Computed values

compound; space group; case; theory; remark; result
Zr4RhCo intermetallic; I422; -; r2SCAN; -; DOS within ~0.4 eV of EF 1.120 states/eV per atom
ruthenium palladium phosphide (RuPdP); F-43m; (110) facet, 3.9 Å thick film; SCAN+rVV10; -; calculated VBM–CBM gap 0.00 eV
VCuAl; P4/nmm; -; PET-OMAD-S (machine-learned potential); -; "G_Hill 54.87 GPa; aggregate Young's modulus Y (VRH) 145.2 GPa; elastic constant C11 170.2 GPa; elastic constant C12 140.5 GPa; elastic constant C13 97.47 GPa; elastic constant C33 221.4 GPa"
TiAuZn2 intermetallic; Fm-3m; (110) facet, 4.4 Å thick film; PET-OMAD-S (machine-learned potential); -; γ_surf 1.30 J/m2
Sr5MgIn4 intermetallic; P4/mmm; -; HSE12s; -; calculated VBM–CBM gap 0.00 eV
Ti4HF7; P-43m; -; SevenNet-0 (machine-learned potential); -; average volume per atom 10.8 Å^3/atom
CaPdSeO6; P312; (11-20) surface, 7.5 Å film; HSE06; -; E_vac − E_VBM 7.45 eV
lanthanum iridium tin antimonide (La2Ir4Sn3Sb); C222; Ba_La, 1 out of 6; vdW-DF-cx; doubtful: it includes the strain energy of another functional's geometry; energy of substitution 0.60 eV
AlB2-type MgB2; -; Cr_Mg, 1 out of 8; PBEsol; -; "DOS within ~0.4 eV of EF 0.246 states/eV per atom; spin polarization near the Fermi level -0.61 %; total magnetization of the cell 2.424 μB; largest atomic spin magnetic moment 2.032 μB"
yttrium cadmium bismuth oxide (YCd2BiO6); R3; Va_Bi^×, supercell size: 40 atoms, reference: pure elements; r2SCAN; -; defect formation energy 11.30 eV
AgHgSI; P212121; (010) facet, 7.6 Å thick film; PBEsol; -; E_vac − E_VBM 5.78 eV
BaPd2Ga intermetallic; P63/mmc; (10-10) facet, 11.4 Å thick film; HISS; -; calculated VBM–CBM gap 0.00 eV
cesium zinc arsenide (CsZnAs); C2/m; (010) facet, 10.4 Å thick film; PBEsol; -; γ_surf 0.50 J/m2
Ir3Co intermetallic; C2/m; Pd_Ir (next to 3 Co and 9 Ir), 1 out of 27; PBEsol; -; "length of lattice vector a 4.638 Å; b 2.677 Å; cell length c 8.701 Å; average distance from the dopant site to its 12 nearest neighbors 2.684 Å; atomic volume change ΔΩ/Ω0 0.105 %"
Mn2FeB2; P4/mbm; (101) surface, 6.4 Å film; BEEF-vdW; -; "DOS within ~0.2 eV of EF 0.767 states/eV per atom; spin polarization near the Fermi level 21.82 %; largest atomic spin magnetic moment 3.172 μB"
Pd4Cd5 intermetallic; I4/mmm; -; PBEsol; -; DOS within ~0.4 eV of EF 0.344 states/eV per atom
Ti3VC2Sb2; P3m1; -; OFR2; -; calculated VBM–CBM gap 0.00 eV
CoPtCu3 intermetallic; Cm; -; PBEsol; -; bulk modulus K 201 GPa
lithium barium niobium oxide (Li2BaNb2O7); I4/mmm; -; PBEsol; -; "length of lattice vector a 3.984 Å; cell length c 17.96 Å"
TiAg2 intermetallic; P6/mmm; (10-11) facet, 6.7 Å thick film; r2SCAN; -; "nearest-neighbor distance averaged over all atoms 2.629 Å; distance between the top and bottom atomic planes of the slab 5.122 Å; shortest interatomic distance 2.435 Å"
Sc2Fe2CSn2; C2/m; -; PET-OMat-S (machine-learned potential); without LO-TO splitting; highest phonon wavenumber at q = 0 (without LO–TO splitting) 734 cm⁻¹
ZnIn2SSe3; P1; Br substituting for Se (site 2 of 3), 1 in 15; PET-OMat-S (machine-learned potential); -; energy of substitution -0.12 eV
ScPt2Zn2Ga2 intermetallic; R-3m; Sc_Ga^×, supercell size: 28 atoms, reference: pure elements; r2SCAN+D3(BJ)-ATM+SOC; doubtful: it includes the strain energy of another functional's geometry; defect formation energy -1.03 eV
Mg2La4IrRh5Ga8; Fmm2; -; r2SCAN; -; "volumetric mass density 7.926 g/cm³; nearest-neighbor distance averaged over all atoms 2.678 Å; length of lattice vector a 8.201 Å; b 8.546 Å; cell length c 22.34 Å; average distance from Ir to its 5 nearest neighbors 2.553 Å"
Ti4AlC2S; P-6m2; Va_Ti^× (site 1 of 2), supercell size: 32 atoms, reference: pure elements; r2SCAN; -; defect formation energy 4.82 eV
La2Ni2Zn intermetallic; Immm; (100) facet, 8.6 Å thick film; PBEsol; -; E_vac − EF 3.01 eV
cobalt nickel indium antimonide (CoNiInSb); Pmma; Co_Sb^×, supercell size: 32 atoms, reference: pure elements; SevenNet-l3i5 (machine-learned potential); -; defect formation energy 2.29 eV
Ti2VSn intermetallic; -; (110) film, roughly 12 angstroms thick, using the ordered phase's crystallographic axes, outermost tin atoms replaced by germanium; PBEsol; -; "nearest-neighbor distance averaged over all atoms 2.652 Å; thickness excluding van der Waals radii 9.646 Å; distance from a substituent to the closest unsubstituted atom of the slab 2.799 Å"
Ti6Ga2C; Fm-3m; (111) surface, 9.4 Å film; r2SCAN; doubtful; E_vac − EF 4.16 eV
NiSn2 intermetallic; Pnma; -; HSE06; doubtful: it includes the strain energy of another functional's geometry; ΔHf -0.12 eV per atom
FeNi4 intermetallic; R-3m; Co_Ni (next to 3 Fe and 9 Ni), 1 out of 28; r2SCAN; -; "DOS within ~0.4 eV of EF 0.996 states/eV per atom; spin polarization near the Fermi level -72.05 %; total magnetization of the cell 41.04 μB; largest atomic spin magnetic moment 2.894 μB"
TiCo3Al2 intermetallic; P4/mmm; -; r2SCAN; -; average volume per atom 12.0 Å^3/atom